First-principles data

We ran PBE on GaNiPdCu in F4̄3m and found that its average volume per atom is 13.1 Å³/atom.